Simulation summary

We ran r2SCAN on monoclinic Tb2Rh2CuBe (C2/m) (remark: 4f moments left out) and found that its magnetic moment per atom is 0.00 μ_B/atom.